[DFT (PBEsol)] CrW8 [I4/mmm]: volume = 15.2 Å3/atom
[DFT (PBEsol)] Mg4Hg3SnS6Te2 [I4mm]: volume = 22.8 Å3/atom
[HSE06 hybrid DFT] Zn3MgSTe3 [Pm]: volume = 27.5 Å3/atom
[EAM (force field)] Pd5Ag3 [Fmmm]: volume = 15.4 Å3/atom
[HSE06 hybrid DFT] ZnMg2O3 [P4/nmm]: volume = 9.5 Å3/atom
[r2SCAN meta-GGA] Al4MgSr [P6/mmm]: volume = 22.4 Å3/atom
[r2SCAN meta-GGA] Cu2NbZr3 [P4/mmm]: volume = 18.4 Å3/atom
[DFT (PBEsol)] NiBi2SrBaTe2O12 [R3]: volume = 13.1 Å3/atom
[PET-MAD-S 1.6 (machine-learned potential)] Cs2K2Mg4Sb3As [I4mm]: volume = 33.2 Å3/atom
[HSE06 hybrid DFT] TlAcSe2 [R-3m]: volume = 34.7 Å3/atom
[DFT (PBEsol)] TlLi2AsSe4 [I-42m]: volume = 24.3 Å3/atom
[PET-MAD-S 1.6+D3(BJ) (machine-learned potential)] Bi2Li3Na2Cs [P3m1]: volume = 31.4 Å3/atom
[rVV10] Pb6SnGeSe8 [Cm]: volume = 31.5 Å3/atom
[DFT (PBEsol)] AlFeMn2 [Fm-3m] (remark: not the ground state): volume = 12.1 Å3/atom
[r2SCAN meta-GGA] Rh3CoAs4P4 [P1]: volume = 15.8 Å3/atom
[PET-OMat-S (machine-learned potential)] AlGe2Sb [I-42d]: volume = 27.3 Å3/atom